First-principles data

Calculations on tetragonal GdCoIrSi₂ [I4̄m2, no. 119] with r2SCAN yield a total magnetic moment per atom of 0.0 μB/atom.
Calculations on orthorhombic YIr₃Si₂ [Imma, no. 74] with r2SCAN yield a formation energy of -1.0 eV per atom.
Calculations on KLiZnS2 [I-4m2] with HSE06 yield a computed Eg of 3.7 eV.
With derived from diffusion Monte Carlo on cohesion (with LDA's fixed nodes, against r2SCAN+rVV10), we obtain for As2Se2S [R-3m] a DMC lowering of the cohesive energy of 0.29 eV per atom.
Calculations on chalcopyrite CdSiSb₂ with r2SCAN+rVV10 yield a formation energy of 0.0 eV per atom.
With PBE, we obtain for Ta8Os3B6 [Cmmm] a mean atomic volume of 13 Å³/atom.
Calculations on orthorhombic Cd₂GeSe₄ [Pnma, no. 62] with HSEsol yield a mean atomic volume of 25 Å³/atom.
Calculations on orthorhombic MgSeO₃ [Pnma, no. 62] with r2SCAN yield a total magnetic moment per atom of 0.0 μB/atom.
With r2SCAN+rVV10, we obtain for orthorhombic Ba₂CdBi₂ [Ibam, no. 72] a total magnetic moment per atom of 0.0 μB/atom.
Calculations on tetragonal Os₂VAl [P4/mmm, no. 123] with r2SCAN yield a formation energy of -0.6 eV per atom.
With r2SCAN+rVV10, we obtain for hexagonal RbI [P6₃/mmc, no. 194] a total magnetic moment per atom of 0.0 μB/atom.
With r2SCAN+rVV10, we obtain for triclinic RbRuBrF₅ [P1̄, no. 2] a maximum atomic magnetic moment μ_max of 1.55 μB, a net magnetization of 0.00 T and a ferromagnetic stabilization energy relative to the lowest competing magnetic order of -10 meV per magnetic atom.